Simulation summary

formula  symmetry  system  functional  remark  result
LaAu4AgGa2  R-3m  -  PET-OMAD-S (machine-learned potential)  -  V/N 19.5 Å^3/atom
InSb-IV  Cmcm  Ti substituting for In (site 1 of 2), 1 in 12  WC  -  DOS within ~0.4 eV of E_F 0.460 states/eV per atom
SnGe8C  R3m  (11-20) facet, film thickness 7.9 Å  r²SCAN  -  γ_surf 0.77 J/m2
L12 NbRu3  Pm-3m  Rh replacing Nb, sublattice concentration 1/8  GGA-PBEsol  doubtful  substitutional energy 1.21 eV